Simulation summary

Crystal & Space group & Theory & Result \\
\hline
triclinic K$_2$Mn$_3$O$_7$ & P-1 & r2SCAN+U & NN Mn–O separation 1.83 Å; NN K–O separation 2.53 Å \\
orthorhombic HfZr$_5$N$_3$ & Cmmm & r2SCAN & imaginary part of the interband dielectric function at 0.5 eV 22; imaginary part of the interband dielectric function at 0.75 eV 26; imaginary part of the interband dielectric function at 1 eV 25; imaginary part of the interband dielectric function at 1.25 eV 21; imaginary part of the interband dielectric function at 1.5 eV 16; imaginary part of the interband dielectric function at 2 eV 14 \\
LaNiIn2 & Cmcm & r2SCAN & La 5d PDOS per atom integrated over occupied states 2.2; normalized first moment of the occupied La 5d projected density of states about E$_F$ -2.13 eV; La 4f PDOS per atom integrated over occupied states 0.2; normalized first moment of the occupied La 4f projected density of states about E$_F$ -1.43 eV; Ni 3d PDOS per atom integrated over occupied states 8.9; normalized first moment of the occupied Ni 3d projected density of states about E$_F$ -1.65 eV \\
cubic Co$_4$RhPd & F-43m & r2SCAN & magnetization M 1.51 Bohr magnetons per atom \\
ZnS & P3m1 & r2SCAN shifted to the HSE06 gap & direct absorption onset at α = 1 μm⁻¹ 3.44 eV; theoretical absorption threshold measured from the band-gap energy 0.03 eV; direct absorption onset at α = 10 μm⁻¹ 4.67 eV; 589 nm absorption coefficient due to k-conserving transitions 0.00 per μm; ideal solar cell efficiency η (thickness L = 0.5 μm, direct absorption) 1.5 % \\
CrMnFe & P-3m1 & r2SCAN & EFG V$_{zz}$ (Cr) -1.21 ×10²¹ V/m²; Cr-site field-gradient asymmetry parameter 0.00; modulus of the chromium nuclear quadrupole coupling e²Qq/h 4.38 MHz; highest pure quadrupole resonance frequency of chromium 2.19 MHz; EFG V$_{zz}$ (Mn) -1.27 ×10²¹ V/m²; Mn-site field-gradient asymmetry parameter 0.00 \\
trigonal CeNiPuO$_6$ & P-31c & r2SCAN+U & NN Ni–O separation 2.06 Å; NN Pu–O separation 2.06 Å; NN Ce–O separation 2.28 Å \\
tetragonal HgAl$_2$O$_4$ & I-4 & r2SCAN + spin-orbit coupling & spin-splitting energy ΔE (VB) 60 meV; spin splitting Δ$_{CB}$ 0.00 meV \\
orthorhombic CrTiO$_3$(OH) & Pmc2$_1$ & r2SCAN+U & energy above the convex hull 15 meV per atom; calculated density 4.04 g/cc \\
monoclinic La$_2$Cu$_3$Zn$_2$ & C2/m & r2SCAN & imaginary part of the interband dielectric function at 0.5 eV 103; imaginary part of the interband dielectric function at 0.75 eV 63; imaginary part of the interband dielectric function at 1 eV 43; imaginary part of the interband dielectric function at 1.25 eV 32; imaginary part of the interband dielectric function at 1.5 eV 23; imaginary part of the interband dielectric function at 2 eV 15 \\
orthorhombic Ba$_2$AlSb$_2$ & Ibam & r2SCAN+rVV10 & normalized first moment of the occupied Sb 5p projected density of states about E$_F$ -2.80 eV \\
tetragonal La$_2$Ni$_3$Ga$_4$Al & P-4m2 & r2SCAN & lanthanum 5d density of states at the Fermi energy per eV per lanthanum atom 0.76; lanthanum 4f density of states at the Fermi energy per eV per lanthanum atom 0.076; nickel 3d density of states at the Fermi energy per eV per nickel atom 0.61; gallium 4s density of states at the Fermi energy per eV per gallium atom 0.030; gallium 4p density of states at the Fermi energy per eV per gallium atom 0.53; aluminum 3p density of states at the Fermi energy per eV per aluminum atom 0.24 \\